Calculated properties

amorphous In-Ga oxide (In:Ga = 3:1), O atom (bonded to 3 Ga; 3.38 Å from the defect) at interstitial H (charge +1; as a hydroxyl; nearest metals In at 2.4 Å, Ga at 2.6 Å, In at 2.7 Å, In at 2.9 Å and Ga at 3.2 Å) by r²SCAN (remark: such values missed their lab check; a learned potential made the glass) -> electric quadrupole coupling constant C_Q of the O-17 nucleus 3.27 MHz, quadrupolar asymmetry parameter ηQ 0.11
decomposition of surface-bound HCO to surface-bound CH and oxygen adatom on Pt(111) by harmonic transition-state theory on r2SCAN+rVV10//rev-vdW-DF2 (remark: the same calculation in rev-vdW-DF2 missed its lab check on barriers) -> log10 of the forward rate constant in s⁻¹ at 200 °C -8.4, log10 of the forward rate constant in s⁻¹ at 300 °C -4.9, log10 of the forward rate constant in s⁻¹ at 400 °C -2.5, log10 of the site-normalized backward rate constant in s⁻¹ at unit coverages, 300 °C -3.4
TiN(111), with a full layer of O in the places of the next N, and H on one O in three, carrying the product of Mo(CO)6 → Mo(CO)5* + CO, reaction Mo(CO)5* + H2 → Mo(CO)4(H2)* + CO, 0.93 nm² cell, gas at 10 Pa by transition-state theory on rev-vdW-DF2//r2SCAN+rVV10 (remark: not checked against measurements; the ligand could probably leave far faster unaided; the precursor's own reaction is doubtful; the saddle may be that of another motion) -> lg(k/s⁻¹) for the reaction starting from the adsorbed state, 250 °C 2.8
the reaction O2* → 2 O* on N-terminated ε-TaN(10-11) by rev-vdW-DF2 (remark: this method missed its lab check; probably too high; it probably has a faster way to split; no saddle, as the path falls straight to the products; a reactant or product has no intact minimum) -> E_max of the proposed path vs. gas-phase reactant -4.91 eV